When a vacancy of La in hexagonal La2O3 (space group P-3m1) (net spin 1 μB at charge -2 and 0 μB at charge -3) is calculated with DD-r²SCAN (remark: one charge is never the lowest (negative U); such barriers missed their lab check, and real ones can be far lower), the classical capture barrier from the configuration-coordinate curves (electron capture at charge -2) is 1.26 eV.

We ran HSE06 hybrid DFT on C on Si's site next to interstitial H in diamond cubic Si (space group Fd-3m) (net spin 1 μB at charge 0 and 0 μB at charge -1) (remark: from an extrapolated curve; such barriers missed their lab check, and real ones can be far lower) and found that its classical capture barrier from the configuration-coordinate curves (hole capture at charge -1) is 1.37 eV.

We ran DD-r²SCAN on Mo on In's site in bixbyite In2O3 (space group Ia-3) (on the In site with 6 O neighbours at a mean 2.19 Å, net spin 0 μB at charge +3 and 1 μB at charge +2) (remark: the host also self-traps holes; such barriers missed their lab check, and real ones can be far lower) and found that its classical capture barrier from the configuration-coordinate curves (hole capture at charge +2) is 0.30 eV and its Marcus capture barrier (hole capture at charge +2) is 0.25 eV.

We ran DD-r²SCAN on interstitial Ru in monoclinic HfO2 (space group P21/c) (net spin 2 μB at charge +4 and 1 μB at charge +3) (remark: an unsure charge correction; the host also self-traps holes; such barriers missed their lab check, and real ones can be far lower) and found that its classical capture barrier from the configuration-coordinate curves (hole capture at charge +3) is 0.06 eV and its Marcus capture barrier (hole capture at charge +3) is 0.04 eV.